First-principles data

With r2SCAN+SOC, we obtain for the (110) tetragonal Ru₄Zr₅Hf surface in #123 (9.1 Å film) (remark: doubtful: it includes the strain energy of another functional's geometry) a surface energy of 2.02 J/m².